{"formula": "AuGeSe₃", "sg": "Pm, No. 6", "xc": "PET-MAD, harmonic, on a structure that the potential relaxed and DFT didn't", "frequency of the softest zone-centre optic mode with a machine-learning interatomic potential (negative when imaginary) [cm⁻¹]": 11, "ω_max(Γ) (MLIP, no LO-TO splitting) [cm⁻¹]": 314, "lowest cell-doubling zone-boundary phonon frequency (MLIP, imaginary modes shown as negative) [cm⁻¹]": 3, "MLIP minimum phonon frequency ω_min (negative if imaginary, otherwise 0) [cm⁻¹]": 0, "highest phonon wavenumber calculated with a machine-learning force field [cm⁻¹]": 315, "⟨ωph⟩ (ML potential) [cm⁻¹]": 145}
{"formula": "SrGaSn5", "sg": "Cmc21", "xc": "PET-MAD, harmonic, on a structure that the potential relaxed and DFT didn't", "frequency of the softest zone-centre optic mode with a machine-learning interatomic potential (negative when imaginary) [cm⁻¹]": 28, "ω_max(Γ) (MLIP, no LO-TO splitting) [cm⁻¹]": 214, "lowest cell-doubling zone-boundary phonon frequency (MLIP, imaginary modes shown as negative) [cm⁻¹]": 18, "MLIP minimum phonon frequency ω_min (negative if imaginary, otherwise 0) [cm⁻¹]": 0, "highest phonon wavenumber calculated with a machine-learning force field [cm⁻¹]": 214, "⟨ωph⟩ (ML potential) [cm⁻¹]": 111}
{"formula": "RuGa₂OS₂", "sg": "Pc, No. 7", "xc": "PET-MAD, harmonic, on a structure that the potential relaxed and DFT didn't", "frequency of the softest zone-centre optic mode with a machine-learning interatomic potential (negative when imaginary) [cm⁻¹]": 10, "ω_max(Γ) (MLIP, no LO-TO splitting) [cm⁻¹]": 697, "lowest cell-doubling zone-boundary phonon frequency (MLIP, imaginary modes shown as negative) [cm⁻¹]": 6, "MLIP minimum phonon frequency ω_min (negative if imaginary, otherwise 0) [cm⁻¹]": 0, "highest phonon wavenumber calculated with a machine-learning force field [cm⁻¹]": 697, "⟨ωph⟩ (ML potential) [cm⁻¹]": 254}
{"formula": "Be₂CON₂", "sg": "P6₃cm, No. 185", "xc": "PET-MAD, harmonic, on a structure that the potential relaxed and DFT didn't", "frequency of the softest zone-centre optic mode with a machine-learning interatomic potential (negative when imaginary) [cm⁻¹]": 95, "ω_max(Γ) (MLIP, no LO-TO splitting) [cm⁻¹]": 1591, "lowest cell-doubling zone-boundary phonon frequency (MLIP, imaginary modes shown as negative) [cm⁻¹]": 72, "MLIP minimum phonon frequency ω_min (negative if imaginary, otherwise 0) [cm⁻¹]": 0, "highest phonon wavenumber calculated with a machine-learning force field [cm⁻¹]": 1622, "⟨ωph⟩ (ML potential) [cm⁻¹]": 732}
{"formula": "Y₂Ba₂S₅", "sg": "P2₁/m, No. 11", "xc": "PET-MAD, harmonic, on a structure that the potential relaxed and DFT didn't", "frequency of the softest zone-centre optic mode with a machine-learning interatomic potential (negative when imaginary) [cm⁻¹]": 22, "ω_max(Γ) (MLIP, no LO-TO splitting) [cm⁻¹]": 316, "lowest cell-doubling zone-boundary phonon frequency (MLIP, imaginary modes shown as negative) [cm⁻¹]": -2, "highest phonon wavenumber calculated with a machine-learning force field [cm⁻¹]": 334}
{"formula": "WNiCu₂O₅", "sg": "P1̄, No. 2", "xc": "PET-OMat, harmonic, on a structure that the potential relaxed and DFT didn't", "frequency of the softest zone-centre optic mode with a machine-learning interatomic potential (negative when imaginary) [cm⁻¹]": 8, "ω_max(Γ) (MLIP, no LO-TO splitting) [cm⁻¹]": 858, "lowest cell-doubling zone-boundary phonon frequency (MLIP, imaginary modes shown as negative) [cm⁻¹]": -27, "MLIP minimum phonon frequency ω_min (negative if imaginary, otherwise 0) [cm⁻¹]": -27, "highest phonon wavenumber calculated with a machine-learning force field [cm⁻¹]": 860}
{"formula": "SnAu₂O₄", "sg": "Amm2, No. 38", "xc": "PET-MAD, harmonic, on a structure that the potential relaxed and DFT didn't", "frequency of the softest zone-centre optic mode with a machine-learning interatomic potential (negative when imaginary) [cm⁻¹]": 39, "ω_max(Γ) (MLIP, no LO-TO splitting) [cm⁻¹]": 736, "lowest cell-doubling zone-boundary phonon frequency (MLIP, imaginary modes shown as negative) [cm⁻¹]": 16, "MLIP minimum phonon frequency ω_min (negative if imaginary, otherwise 0) [cm⁻¹]": 0, "highest phonon wavenumber calculated with a machine-learning force field [cm⁻¹]": 737, "⟨ωph⟩ (ML potential) [cm⁻¹]": 332}
{"formula": "Ga₅ScAs", "sg": "Pmmm, No. 47", "xc": "PET-MAD, harmonic, on a structure that the potential relaxed and DFT didn't", "frequency of the softest zone-centre optic mode with a machine-learning interatomic potential (negative when imaginary) [cm⁻¹]": -13, "ω_max(Γ) (MLIP, no LO-TO splitting) [cm⁻¹]": 271, "lowest cell-doubling zone-boundary phonon frequency (MLIP, imaginary modes shown as negative) [cm⁻¹]": -13, "MLIP minimum phonon frequency ω_min (negative if imaginary, otherwise 0) [cm⁻¹]": -13, "highest phonon wavenumber calculated with a machine-learning force field [cm⁻¹]": 271}
{"formula": "Sn₂Mo₃Ti", "sg": "P3m1, No. 156", "xc": "PET-MAD, harmonic, on a structure that the potential relaxed and DFT didn't", "frequency of the softest zone-centre optic mode with a machine-learning interatomic potential (negative when imaginary) [cm⁻¹]": 6, "ω_max(Γ) (MLIP, no LO-TO splitting) [cm⁻¹]": 272, "lowest cell-doubling zone-boundary phonon frequency (MLIP, imaginary modes shown as negative) [cm⁻¹]": 3, "MLIP minimum phonon frequency ω_min (negative if imaginary, otherwise 0) [cm⁻¹]": 0, "highest phonon wavenumber calculated with a machine-learning force field [cm⁻¹]": 292, "⟨ωph⟩ (ML potential) [cm⁻¹]": 167}
{"formula": "PdTi₂BaAs₄", "sg": "P1̄, No. 2", "xc": "a learned potential, harmonic, on a structure that the potential relaxed and DFT didn't", "frequency of the softest zone-centre optic mode with a machine-learning interatomic potential (negative when imaginary) [cm⁻¹]": 23, "ω_max(Γ) (MLIP, no LO-TO splitting) [cm⁻¹]": 293, "lowest cell-doubling zone-boundary phonon frequency (MLIP, imaginary modes shown as negative) [cm⁻¹]": 12, "MLIP minimum phonon frequency ω_min (negative if imaginary, otherwise 0) [cm⁻¹]": 0, "highest phonon wavenumber calculated with a machine-learning force field [cm⁻¹]": 293, "⟨ωph⟩ (ML potential) [cm⁻¹]": 159}
{"formula": "PtAg₄Se₃", "sg": "P3̄, No. 147", "xc": "PET-MAD, harmonic, on a structure that the potential relaxed and DFT didn't", "frequency of the softest zone-centre optic mode with a machine-learning interatomic potential (negative when imaginary) [cm⁻¹]": 8, "ω_max(Γ) (MLIP, no LO-TO splitting) [cm⁻¹]": 227, "lowest cell-doubling zone-boundary phonon frequency (MLIP, imaginary modes shown as negative) [cm⁻¹]": 5, "MLIP minimum phonon frequency ω_min (negative if imaginary, otherwise 0) [cm⁻¹]": 0, "highest phonon wavenumber calculated with a machine-learning force field [cm⁻¹]": 227, "⟨ωph⟩ (ML potential) [cm⁻¹]": 122}
{"formula": "Au₃Ni₂Y", "sg": "C222₁, No. 20", "xc": "PET-MAD, harmonic, on a structure that the potential relaxed and DFT didn't", "frequency of the softest zone-centre optic mode with a machine-learning interatomic potential (negative when imaginary) [cm⁻¹]": 55, "ω_max(Γ) (MLIP, no LO-TO splitting) [cm⁻¹]": 277, "lowest cell-doubling zone-boundary phonon frequency (MLIP, imaginary modes shown as negative) [cm⁻¹]": 40, "MLIP minimum phonon frequency ω_min (negative if imaginary, otherwise 0) [cm⁻¹]": 0, "highest phonon wavenumber calculated with a machine-learning force field [cm⁻¹]": 277, "⟨ωph⟩ (ML potential) [cm⁻¹]": 125}
{"formula": "Hf2NbFe", "sg": "P-3m1", "xc": "PET-OMat, harmonic, on a structure that the potential relaxed and DFT didn't", "frequency of the softest zone-centre optic mode with a machine-learning interatomic potential (negative when imaginary) [cm⁻¹]": 9, "ω_max(Γ) (MLIP, no LO-TO splitting) [cm⁻¹]": 328, "lowest cell-doubling zone-boundary phonon frequency (MLIP, imaginary modes shown as negative) [cm⁻¹]": 4, "MLIP minimum phonon frequency ω_min (negative if imaginary, otherwise 0) [cm⁻¹]": 0, "highest phonon wavenumber calculated with a machine-learning force field [cm⁻¹]": 328, "⟨ωph⟩ (ML potential) [cm⁻¹]": 136}
{"formula": "Sr₂GeO₃", "sg": "P2₁/c, No. 14", "xc": "PET-MAD, harmonic, on a structure that the potential relaxed and DFT didn't", "frequency of the softest zone-centre optic mode with a machine-learning interatomic potential (negative when imaginary) [cm⁻¹]": 53, "ω_max(Γ) (MLIP, no LO-TO splitting) [cm⁻¹]": 670, "lowest cell-doubling zone-boundary phonon frequency (MLIP, imaginary modes shown as negative) [cm⁻¹]": 34, "MLIP minimum phonon frequency ω_min (negative if imaginary, otherwise 0) [cm⁻¹]": 0, "highest phonon wavenumber calculated with a machine-learning force field [cm⁻¹]": 673, "⟨ωph⟩ (ML potential) [cm⁻¹]": 262}
{"formula": "Ag₂VAs₂", "sg": "C2/m, No. 12", "xc": "PET-OMat, harmonic, on a structure that the potential relaxed and DFT didn't", "frequency of the softest zone-centre optic mode with a machine-learning interatomic potential (negative when imaginary) [cm⁻¹]": 8, "ω_max(Γ) (MLIP, no LO-TO splitting) [cm⁻¹]": 321, "lowest cell-doubling zone-boundary phonon frequency (MLIP, imaginary modes shown as negative) [cm⁻¹]": -22, "MLIP minimum phonon frequency ω_min (negative if imaginary, otherwise 0) [cm⁻¹]": -22, "highest phonon wavenumber calculated with a machine-learning force field [cm⁻¹]": 321}
{"formula": "ZnSn2Sb2", "sg": "C2", "xc": "PET-MAD, harmonic, on a structure that the potential relaxed and DFT didn't", "frequency of the softest zone-centre optic mode with a machine-learning interatomic potential (negative when imaginary) [cm⁻¹]": 45, "ω_max(Γ) (MLIP, no LO-TO splitting) [cm⁻¹]": 200, "lowest cell-doubling zone-boundary phonon frequency (MLIP, imaginary modes shown as negative) [cm⁻¹]": 31, "MLIP minimum phonon frequency ω_min (negative if imaginary, otherwise 0) [cm⁻¹]": 0, "highest phonon wavenumber calculated with a machine-learning force field [cm⁻¹]": 201, "⟨ωph⟩ (ML potential) [cm⁻¹]": 127}